Computed values

Task: estimate the optB88-vdW//r²SCAN+rVV10 result for the reaction Ru(EtCp)(NC4H4) → C11H12NRu* + H* (by C-H scission, on the surface's metal atoms; Ru(EtCp)(NC4H4) = (ethylcyclopentadienyl)(pyrrolyl)ruthenium) at a full inhibitor layer of acetic acid (bound by AcOH → C2H3O2* + ½ H2; 5.6 per nm²), less one molecule per cell, on clean TiN(100) surface (lateral cell area: 1.78 nm²) (remark: not checked against measurements; from a constrained structure, not a true saddle; its electronic state is in doubt).
Answer: energy barrier with respect to the adsorbed state 1.68 eV

Task: estimate the RPBE//r²SCAN+rVV10 result for (1-ethyl-1,4-cyclohexadiene)(ethylbenzene)ruthenium adsorbed on clean C54-TiSi2(001) (lateral cell area: 1.57 nm²) (remark: not checked against measurements; the adsorbed molecule has a nearly broken bond; the slab has a lower form).
Answer: adsorption energy of the intact molecule, negative when bound -1.37 eV

Task: estimate the r²SCAN+rVV10 result for the reaction OctPO3H2 → C8H18O3P* + H* (by O-H scission; OctPO3H2 = octylphosphonic acid) on a-HfO2 with a surface OH coverage of 6.7 per nm² (lateral cell area: 2.39 nm²) (remark: this method missed its lab check on barriers; a lower path may exist; one patch of a glass that a learned potential made).
Answer: energy barrier with respect to the adsorbed state 0.03 eV and energy of the transition state with respect to the separated reactants -2.36 eV

Q: What does r²SCAN+rVV10 give for the reaction O-H* + Ru(cymene)(chd) → O-Ru(cymene)(chd·H)* (Ru(cymene)(chd) = (1,3-cyclohexadiene)(p-cymene)ruthenium) on a-Ta2O5 with a surface OH coverage of 4.7 per nm² (lateral cell area: 1.27 nm²) (remark: one patch of a glass that a learned potential made; other bonds change too; the slab has a lower form)?
A: The H–C bond length of the newly formed bond in the product is 1.09 Å and the Ru–O bond length of the newly formed bond in the product is 2.08 Å.

Q: What does ωB97M-V//r²SCAN+rVV10 give for tricarbonyl(trimethylenemethane)ruthenium adsorbed on a full inhibitor layer of (dimethylamino)trimethylsilane (bound by SiMe3(NMe2) + H* → SiC3H9* + C2H7N; 2.8 per nm²), less one molecule per cell, on hydroxylated w-ZnO(0001) with 5.6 bridging OH nm⁻² (lateral cell area: 1.44 nm²) (remark: not checked against measurements; the polar slab has an unscreened field)?
A: The adsorption energy of the intact molecule, negative when bound is -0.90 eV.

Q: What does r²SCAN+rVV10 give for bis(ethylcyclopentadienyl)ruthenium adsorbed on a full inhibitor layer of (3-aminopropyl)triethoxysilane (bound by APTES + H* → SiC7H18NO2* + C2H6O; 0.7 per nm²) on methylated a-SiO2 (SiOCH model) with 2.8 Si-CH3 and 1.4 OH per nm² (lateral cell area: 1.45 nm²) (remark: one patch of a glass that a learned potential made; the slab may have a lower form)?
A: The d_min(C_molecule–H_inhibitor) is 2.70 Å, the precursor Ru height above the top non-hydrogen atom of the undisturbed layer is -0.8 Å and the Bader charge of the adsorbate is 0.01 e.

Q: What does r²SCAN+rVV10 give for the reaction [C6H6N]* + CoCp(CO)2 → C5H5* + [C6H6N]Co(CO)2 (CoCp(CO)2 = dicarbonyl(cyclopentadienyl)cobalt) at a full inhibitor layer of aniline (bound by aniline → C6H6N* + ½ H2; 5.4 per nm²), less one molecule per cell, on clean Cu(111) surface (lateral cell area: 1.48 nm²) (remark: not checked against measurements; a higher saddle may lie on the way; a lower path may exist; an inhibitor lifts off the surface, over an unknown barrier; from a constrained structure, not a true saddle)?
A: The energy of the transition state with respect to the separated reactants is 1.98 eV and the energy barrier with respect to the adsorbed state is 2.44 eV.

Q: What does optB88-vdW//r²SCAN+rVV10 give for the reaction MoCl5 → MoCl4* + Cl* at a full inhibitor layer of (dimethylamino)trimethylsilane (bound by SiMe3(NMe2) + H* → SiC3H9* + C2H7N; 2.7 per nm²) on amorphous MoO3 with 4.1 × 10¹⁴ OH/cm² (model of Mo native oxide) (lateral cell area: 1.46 nm²) (remark: not checked against measurements; from a constrained structure, not a true saddle; may be too low, as electrons probably enter the slab's coarsely sampled conduction band; one patch of a glass that a learned potential made)?
A: The energy of the transition state with respect to the separated reactants is 0.18 eV, the energy barrier with respect to the adsorbed state is 1.04 eV and the ΔETS, inhibited minus uninhibited surface, each at its best site is 1.06 eV.